Calculated properties

We ran r²SCAN+D3(BJ)-ATM on an As-for-Se substitution (As_Se) (site 6 of 6) in trigonal Hf4SSe6Te (P3m1) (1 in 24) and found that its density of states within about 0.4 eV of the Fermi level is 0.126 states/eV per atom. When a Mo-for-Se substitution (Mo_Se) in β-indium(II) selenide (P6_3/mmc) (1 in 16) is calculated with DD-PBE0 (remark: doubtful: the step to a band edge, which was taken from another method's bands, may not hold here), the calculated gap between filled and empty levels is 0.194 eV.